First-principles data

DFT-HSE06 run on Ti₃Cu₄Si₂ (101̄0) surface (No. 189), 20.9 Å film finished: E_vac − EF = 3.6 eV
DFT-PBEsol run on Rh₂Zn (No. 139) finished: unit-cell edge length a = 2.713 angstrom, c-axis lattice parameter = 10.93 angstrom
DFT (LDA) run on Nb₂CSTe (No. 156), two-dimensional (2D) nanosheet, 2 layers finished: calculated band gap = 0.0 eV
DFT-PBEsol run on ordered SrNi₂Ge₀.₅Si₀.₅ (101̄0) surface (No. 164), 10.5 Å film finished: E_vac − EF = 3.4 eV
PBEsol+D3(BJ) run on RbPbTlBr6 (P312), (11-20) surface, 11.3 Å film finished: E_vac − E_VBM = 6.5 eV
DFT-r2SCAN run on Y₃Si₂ (No. 127), silicon-site aluminum (AlSi), 25% Al finished: unit-cell edge length a = 7.599 angstrom, c-axis lattice parameter = 4.247 angstrom, average distance from the dopant site to its nearest neighbor = 2.521 angstrom, ΔV_atom/V_atom = 2.801 %
DFT-HSE06 run on ZnIn₂SiO₆ (No. 148), silicon-site iron (FeSi), 1 in 4 finished: calculated energy gap between occupied and unoccupied states = 3.214 eV, net spin magnetisation per cell = 2 Bohr magnetons, maximum atom-resolved spin moment = 2.022 Bohr magnetons
DFT (LDA) run on V₈Cr (101) surface (No. 139), 8.4 Å film finished: E_vac − EF = 4.1 eV
DFT (LDA) run on Zn6Cd2SeTe7 (Pmm2) finished: electron band mass = 0.06 m_0
optB88-vdW run on Sc₅Sb₄S (No. 139) finished: near-Fermi-level density of states (DOS, window half-width ≈ 0.2 eV) = 0.289 states/eV per atom
DFT-PBEsol run on SrRuIrSi₂ (100) surface (No. 119), 10.4 Å film finished: near-Fermi-level density of states (DOS, window half-width ≈ 0.2 eV) = 0.555 states/eV per atom
SevenNet-l3i5 (machine-learned potential) run on Sc₄AuGa₃ (No. 123) finished: V/N = 19 Å³ per atom
r2SCAN+rVV10 run on tritin tetroxide (No. 14), oxygen-site arsenic (AsO) (site 1 of 2), 1 in 16 finished: ΔE_sub = 5.5 eV
BLYP run on Ir₅Pd (101̄0) surface (No. 164), 7.0 Å film (remark: doubtful) finished: near-Fermi-level density of states (DOS, window half-width ≈ 0.2 eV) = 1.232 states/eV per atom
DFT-r2SCAN run on VRu2Zn (Fm-3m) finished: near-Fermi-level density of states (DOS, window half-width ≈ 0.4 eV) = 0.781 states/eV per atom
DFT-HSE06 run on Ti₅Sb₃, slab cut parallel to the (101) plane, about 7 Å thick, with Nb for the outermost Ti finished: E_vac − EF = 4.1 eV
DFT-PBEsol run on Fe₉PtPdNi (No. 6), neutral vacancy on the iron sublattice (VFe) (next to 8 Fe, 2 Ni and 2 Pt), 24-atom cell finished: near-Fermi-level density of states (DOS, window half-width ≈ 0.4 eV) = 1.130 states/eV per atom, spin polarisation near the Fermi level = -33.03 %, net spin magnetisation per cell = 47.16 Bohr magnetons, maximum atom-resolved spin moment = 2.817 Bohr magnetons
DFT-PBEsol run on Mn₂AgAl₃ (No. 123) finished: elastic stiffness coefficient c13 = 109.0 GPa, elastic stiffness coefficient c33 = 130.5 GPa, elastic stiffness coefficient c44 = 72.38 GPa, maximum atom-resolved spin moment = 2.115 Bohr magnetons, Poisson's ratio (Voigt–Reuss–Hill average) = 0.300, isotropic aggregate VP = 5.895 km s⁻¹
DFT-HSE06 run on ordered In₁.₅Ga₀.₅ScP₃ (No. 21) finished: optical transition energy (median) = 4.718 eV
r2SCAN+rVV10 run on thortveitite-type indium disilicate, indium-site silver (AgIn), 1 in 6 finished: calculated widest gap in the density of states around EF = 2.255 eV, calculated energy gap between occupied and unoccupied states = 0.701 eV
DFT-r2SCAN run on Rb₂MnI₆ (111) surface (No. 225), 6.4 Å film finished: E_vac − E_VBM = 5.8 eV
DFT-PBEsol run on Ti2Te3 (C2/m), (100) surface, 6.0 Å film finished: near-Fermi-level density of states (DOS, window half-width ≈ 0.2 eV) = 0.997 states/eV per atom
DFT-r2SCAN run on SrLaRh₂N₂ (No. 115), nitrogen-site oxygen (ON), 1 in 8 finished: near-Fermi-level density of states (DOS, window half-width ≈ 0.4 eV) = 0.414 states/eV per atom
DFT (LDA) run on TiCoSi (P-62m) finished: near-Fermi-level density of states (DOS, window half-width ≈ 0.4 eV) = 0.734 states/eV per atom